We ran DFT (PBEsol) on CsCl-type ruthenium monoaluminide (-0.8% uniaxial strain along [001]) and found that its lowest Γ-point phonon frequency excluding acoustic modes (imaginary reported as negative) is 323.2 cm-1.